Simulation summary

Within DFT-PBEsol, the magnesium tin oxide Mg3SnO4 in Cm is found to have a mean distance between the tin site and the 5 closest atoms of 2.359 Å.